DFT results

Compound  Case  Method  Remark  Result
amorphous SiO2 with 4.1 OH per nm²  reaction [C2F3O2]* + Mo(CO)6 → [C2F3O2]Mo(CO)5* + CO at a full inhibitor layer of CF3COOH (bound by CF3COOH + OH* → C2O2F3* + H2O; 3.4 per nm²), 1.45 nm² cell, gas at 10 Pa  transition-state theory on r2SCAN+rVV10  not checked against measurements; one patch of a glass that a learned potential made; the slab has a lower form; with estimated vibrations  Arrhenius activation energy of desorption of the gaseous product (250 °C) 0.06 eV; log10 of the prefactor of desorption of the gaseous product in s⁻¹ (250 °C) 13.5; log10 of the rate constant of desorption of the gaseous product in s⁻¹ (250 °C) 12.9
a-HfO<sub>2</sub> (6.7 OH/nm²)  reaction O-H* + HfI4 → O-HfI3* + HI at a full inhibitor layer of acetylacetone (enol) (bound by Hacac + OH* → C5H7O2* + H2O; 3.3 per nm²), 1.19 nm² slab cell, gas phase at 10 Pa  transition-state theory on HSE06-D3(BJ)//r2SCAN+rVV10  not checked against measurements; a surface atom is drawn up, over an unknown barrier; one patch of a glass that a learned potential made; with estimated vibrations  Arrhenius activation energy of desorption of the gaseous product (250 °C) 0.46 eV; log10 of the rate constant of desorption of the gaseous product in s⁻¹ (250 °C) 11.0